DFT results

Within DFT-PBEsol, SnSiO4 (C2221) is found to have a wavenumber of the lowest-lying optical phonon at the Brillouin zone centre (negative if imaginary) of 59.38 cm⁻¹, a relative permittivity εr (electronic contribution, averaged over directions) of 2.820 and a polarization-averaged long-wavelength refractive index of 1.679.
Within DFT (LDA), ZnCuO2 (P4/mmm) is found to have a calculated bandgap of 0.00 eV.